r²SCAN run on Ca3Ga3Al2 [Cmcm], (100) surface, ending in Ca3Ga3Al2 over Ca3Ga3Al2 finished: work function Φ = 3.45 eV
r²SCAN run on Cu1 F4 Sr1 [I4/mcm], (112) face, top layer F, then 2 F, F and Sr2Cu2 finished: m_loc of the uppermost Cu sites = 0.74 Bohr magnetons
HSE06 run on Ba1 Mn2 O3 [Immm], (010) face, top layer Ba1 Mn2 O3, then Ba1 Mn2 O3, from the bulk band edges finished: electron affinity = 1.40 eV
r2SCAN+rVV10 run on Ag1 In1 S1 Se1 [I212121], (101) face, top layer Se, then In and, on the other side, top layer Ag, then S finished: averaged surface energy E_surf = 0.50 J m-2, azimuthally averaged mean surface stress (tensile > 0) = 0.1 N/m
r2SCAN+rVV10 run on GeAsTe2 [Pmmm], (111) surface, ending in half a plane of GeTe over AsTe finished: work function Φ = 4.23 eV
r²SCAN run on MgGa2V3O8 [C2/m], (110) surface, ending in Ga over 4 O finished: work function Φ = 4.51 eV
r2SCAN with HSE06 band edges run on Mg3 O4 Zn1 [Cmmm], v_O center, Wyckoff site 4h, x = 0.25, y = 0, z = 0.5, growth conditions giving the lowest defect formation energy (remark: further charges may be stable) finished: defect formation energy at the valence band maximum (q = +2) = -3.11 eV, defect formation energy at the valence band maximum (q = +1) = -0.41 eV, defect formation energy at the valence band maximum (q = 0) = 2.75 eV
HSE06 run on Ba8Sb4H2O [I4/mmm], (001) surface, ending in Ba over Sb, from the bulk band edges finished: ionization potential = 3.63 eV
r²SCAN run on NiAs-type PtSn [P63/mmc], neutral Sn vacancy, Sn-rich finished: ΔE_f = 2.41 eV
r2SCAN+rVV10 with HSE06 band edges run on C4H4BrN2NaO3 [C2/c], v_H center, 8f site, fractional coordinates 0.21, 0.04, 0.23 finished: number of unpaired electrons (q = +1) = 0.00, number of unpaired electrons (q = 0) = 1, number of unpaired electrons (q = -1) = 0.00
r2SCAN+rVV10 run on Pb1 S4 Yb2 [Pnma], (001) face, top layer S, then S and Pb finished: surface relaxation Δz of the outer S atoms (relative to the slab center, outward positive) = 0.04 Å
r2SCAN+rVV10 with HSE06 band edges run on Ag2 Hg1 I4 [P-42m], Hg_i center, host decomposition products as atomic reservoirs (remark: further charges may be stable) finished: defect formation enthalpy with the Fermi energy at midgap = 1.06 eV
r2SCAN+rVV10 run on GeSeS [I-42d], chemically disordered alloy finished: average germanium–selenium nearest-neighbour (NN) separation = 2.36 Å, average germanium–sulfur nearest-neighbour (NN) separation = 2.23 Å
r²SCAN run on Lu2Ti0.5Sn1.5O7 [Fd-3m], chemically disordered alloy finished: average volume per atom = 12.2 Å³/atom
r2SCAN+rVV10 run on F1 Ga1 Te1 [Pnnm] finished: average volume per atom = 22.9 Å³/atom
r2SCAN+rVV10 with HSE06 band edges run on BaS3 [P21212], S vacancy, site 4c at 0.19 0.21 0.59 (remark: The perfect crystal gains by a distortion that a defect or a carrier set off in another calculation, so it is probably unstable at 0 K, and these numbers are for the undistorted form) finished: (0/-2) level relative to the valence band maximum = 1.52 eV, (0/-2) level's depth below the conduction band minimum = 0.46 eV
r²SCAN run on La2Rh3Ir [R-3m], (01-12) surface, ending in La over 2 Rh and, on the other side, ending in RhIr over La finished: averaged surface energy E_surf = 1.74 J m-2, azimuthally averaged mean surface stress (tensile > 0) = 1.8 N/m
HSE06 run on zinc-blende GaP [F-43m], N on P's site next to Te on P's site finished: complex binding energy (energy released on pairing) for (N_P–Te_P)^{+1} formed from N_P^{0} + Te_P^{+1} = 0.08 eV
r²SCAN run on Co6 Fe1 Mn1 [Amm2], (001) face, top layer MnCo3, then FeCo3 finished: work function Φ = 4.78 eV
r2SCAN with HSE06 band edges run on Be1 Cu2 S4 Si1 [I-42m], Cr_Cu center (remark: further charges may be stable) finished: E_ZPL (electron capture, initial charge +1) = 1.73 eV, relaxation energy for electron capture in charge state +1 = 0.19 eV, mean energy of the phonons coupled to electron capture by a center of charge +1 = 52 meV, S (Huang–Rhys, lower bound) for e⁻ capture at q = +1 = 3.7, classical activation energy for non-radiative electron capture by a centre of charge +1 = 3.12 eV, vertical emission energy for radiative electron capture by the +1 state = 1.54 eV
HSE06 run on wurtzite GaN [P63mc], As on N's site next to Cd on Ga's site (remark: As_N–Cd_Ga(+3) can rearrange into a lower defect; As_N–Cd_Ga can rearrange into a lower defect) finished: complex binding energy (energy released on pairing) for E_F at the VBM = 1.77 eV
r2SCAN with HSE06 band edges run on Ir1 P1 S1 [P213], v_S center finished: spectral width of the emission at T = 300 K (e⁻ capture, initial q = +1) = 0.29 eV
r2SCAN with HSE06 band edges run on Al2 Ba3 F12 [Pnnm], Al_i center finished: number of unpaired electrons (q = +3) = 0.00, number of unpaired electrons (q = +2) = 1, number of unpaired electrons (q = +1) = 0.00, number of unpaired electrons (q = 0) = 1, number of unpaired electrons (q = -1) = 0.00, number of unpaired electrons (q = -3) = 0.00
r2SCAN+rVV10 with HSE06 band edges run on CuHg2AlSe4 [I-4], Cu vacancy, in the growth that favours it most finished: defect formation energy at the valence band maximum (q = 0) = 0.64 eV, defect formation energy at the valence band maximum (q = -1) = 0.67 eV
HSE06 run on β-Si3N4, B_Si-Hf_Si pair (remark: some electrons of B_Si–Hf_Si(-3) may be the host's own) finished: total magnetic moment in charge state -3 = 0 Bohr magnetons
HSE06 run on orthorhombic Si2N2O, Pd hopping between interstitial positions, charge state +1, unpaired electrons: 1 finished: ΔE_m ([0 0 1] direction) = 0.29 eV
HSE06 run on Be2 K2 Na4 O5 [P42/mnm], Be_i center (remark: further charges may be stable) finished: (+2/+1) level relative to the valence band maximum = 2.89 eV, (+2/+1) level's depth below the conduction band minimum = 1.25 eV, (+1/0) level relative to the valence band maximum = 3.88 eV, (+1/0) level's depth below the conduction band minimum = 0.27 eV
HSE06 run on K2TeOF4 [Cmcm], (010) surface, ending in K over TeF4, from the bulk band edges finished: electron affinity = 0.08 eV
HSE06 run on F6 Mg1 Sn2 [P21/c], (011) face, top layer F, then F and Sn, from the bulk band edges finished: ionization potential = 6.81 eV
r²SCAN run on Ba1 O5 Si1 Zr1 [C2/c], (100) face, top layer O, then O and BaZrSiO, from the bulk band edges finished: electron affinity = 1.63 eV
r²SCAN run on F1 O1 Pu1 [P4/nmm], (100) face, top layer F1 O1 Pu1, then F1 O1 Pu1 finished: surface energy = 0.93 J m-2
r²SCAN run on Ni2Si [Pnma], dilute Ge solute (remark: it replaces Si; with a chemical potential of -1.27 eV for the replaced atom) finished: solution enthalpy referenced to the pure solute element = -0.39 eV